Calculated properties

Q: What does r2SCAN+rVV10 give for triclinic C14H11ClN4O2S [P-1, no. 2]?
A: The conduction-band effective mass is 9.10 m_0.